DFT results

We ran MACE-MPA-0 (machine-learned potential) on Fe2Co3Ni3 (P4mm) and found that its lowest optical phonon at the zone centre (negative if imaginary) is 133.4 cm⁻¹. We ran PET-OMat-S (machine-learned potential) on CaCl2-type PtO2 (-2.4% equibiaxial strain in (001)) and found that its lowest optical phonon at the zone centre (negative if imaginary) is 178.0 cm⁻¹. When SnAuMgAg (F-43m) is calculated with PET-MAD-S 1.6 (machine-learned potential), the lowest optical phonon at the zone centre (negative if imaginary) is 46.88 cm⁻¹. When K2CuBiBr6 (Fm-3m) (at 2 GPa) is calculated with PBE, the lowest optical phonon at the zone centre (negative if imaginary) is -46.10 cm⁻¹. We ran PET-OMat-S (machine-learned potential) on AlInNSb (P3m1) and found that its lowest optical phonon at the zone centre (negative if imaginary) is 57.87 cm⁻¹. We ran PET-OMAD-S (machine-learned potential) on Ga2B2N3Sb (Amm2) and found that its lowest optical phonon at the zone centre (negative if imaginary) is -35.14 cm⁻¹. When ordered CdS0.5Se0.5 (P3m1) (+2.25% equibiaxial strain in (0001)) is calculated with PBEsol, the lowest optical phonon at the zone centre (negative if imaginary) is 38.34 cm⁻¹. We ran rigid-ion Morse (force field) on cubic TiBaO3 (-3% equibiaxial strain in (001)) and found that its lowest optical phonon at the zone centre (negative if imaginary) is 191.0 cm⁻¹. We ran PET-MAD-S 1.6 (machine-learned potential) on CdPt2YP (P4/nmm) (remark: doubtful: it relaxed to a cell whose proportions differ from the given one's by over 8%) and found that its lowest optical phonon at the zone centre (negative if imaginary) is -40.79 cm⁻¹. We ran PBE on CuAl (Pmmn) (+1.2% equibiaxial strain in (010)) and found that its lowest optical phonon at the zone centre (negative if imaginary) is 118.6 cm⁻¹. When AgNiCu2 (R3m) is calculated with MACE-MPA-0 (machine-learned potential), the lowest optical phonon at the zone centre (negative if imaginary) is 62.18 cm⁻¹. When BaCaMg4P4 (P2/m) is calculated with PET-OMat-S (machine-learned potential), the lowest optical phonon at the zone centre (negative if imaginary) is 92.78 cm⁻¹. We ran PET-OMAD-S (machine-learned potential) on VMg3N3 (Cmcm) and found that its lowest optical phonon at the zone centre (negative if imaginary) is 56.36 cm⁻¹. When C11b Cr2Al (I4/mmm) is calculated with LDA, the lowest optical phonon at the zone centre (negative if imaginary) is 236.6 cm⁻¹. When Al4PAs2Sb (Amm2) is calculated with SevenNet-l3i5+D3(BJ) (machine-learned potential), the lowest optical phonon at the zone centre (negative if imaginary) is 55.55 cm⁻¹. When cubic Ag2O (Pn-3m) (uniaxial strain ε = +0.75% along [110]) is calculated with PBEsol, the lowest optical phonon at the zone centre (negative if imaginary) is 43.50 cm⁻¹. When K4NaCl5 (I4/m) (at 4 GPa) is calculated with PBE, the lowest optical phonon at the zone centre (negative if imaginary) is 67.78 cm⁻¹, the mean electronic relative permittivity is 2.490, the long-wavelength refractive index (mean over directions) is 1.578 and the birefringence (extraordinary less ordinary index) is 0.001. When B3Al3N5P (P3m1) is calculated with PET-OMat-S (machine-learned potential), the lowest optical phonon at the zone centre (negative if imaginary) is 89.51 cm⁻¹. When NaBF4 (Cmcm) is measured, the refractive index is 1.3012 (orthorhombic, at 589 nm, middle principal value). When ferruccite (NaBF4) (Cmcm) is calculated with PBEsol, the lowest optical phonon at the zone centre (negative if imaginary) is 41.92 cm⁻¹, the mean electronic relative permittivity is 1.781 and the long-wavelength refractive index (mean over directions) is 1.335. When rock-salt SrTe (+1.6% equibiaxial strain in (001)) is calculated with PBEsol, the lowest optical phonon at the zone centre (negative if imaginary) is 105.9 cm⁻¹. We ran rev-vdW-DF2 on GeC (P63/mmc) and found that its lowest optical phonon at the zone centre (negative if imaginary) is 25.87 cm⁻¹. When Hg3STe2 (P3m1) (-0.75% uniaxial strain along [0001]) is calculated with PET-OMAD-S (machine-learned potential), the lowest optical phonon at the zone centre (negative if imaginary) is 12.66 cm⁻¹. When Zn2HfSiO6 (R3) is calculated with MACE-MPA-0 (machine-learned potential), the lowest optical phonon at the zone centre (negative if imaginary) is 97.86 cm⁻¹. We ran MACE-MPA-0 (machine-learned potential) on MgGeO3 (I4/mcm) and found that its lowest optical phonon at the zone centre (negative if imaginary) is -288.3 cm⁻¹. We ran LDA on Sn3S2Te (P-3m1) (in the unit cell of Pb3S2Te) and found that its lowest optical phonon at the zone centre (negative if imaginary) is -81.60 cm⁻¹. When Zn3SSeTe (P3m1) is calculated with revPBE+D3, the lowest optical phonon at the zone centre (negative if imaginary) is 31.57 cm⁻¹. When ordered In0.5Ga0.5P0.5As0.5 (Pmm2) (+2.4% uniaxial deformation along [010], cell otherwise fixed) is calculated with SevenNet-l3i5+D3(BJ) (machine-learned potential), the lowest optical phonon at the zone centre (negative if imaginary) is 80.69 cm⁻¹. When a sheet of WMoS2Se2 (+0.75% biaxial strain in its plane) is calculated with GFN1-xTB (tight binding), the lowest optical phonon at the zone centre (negative if imaginary) is 96.74 cm⁻¹. When CoCuAl2 (P4/mmm) is calculated with PET-OMat-S (machine-learned potential), the lowest optical phonon at the zone centre (negative if imaginary) is 148.5 cm⁻¹. We ran r²SCAN on InSc2N3 (P-3m1) (+2% equibiaxial strain in (10-10)) and found that its lowest optical phonon at the zone centre (negative if imaginary) is 69.72 cm⁻¹, its mean electronic relative permittivity is 8.597 and its long-wavelength refractive index (mean over directions) is 2.932. When GeSi5 (P3m1) (at 1 GPa) is calculated with PET-OMAD-S (machine-learned potential), the lowest optical phonon at the zone centre (negative if imaginary) is 75.82 cm⁻¹. We ran PBEsol on ordered In0.25Ga0.5Al0.25P (P-4m2) (uniaxial strain ε = +3% along [001]) and found that its lowest optical phonon at the zone centre (negative if imaginary) is 68.84 cm⁻¹, its mean electronic relative permittivity is 10.38 and its long-wavelength refractive index (mean over directions) is 3.222.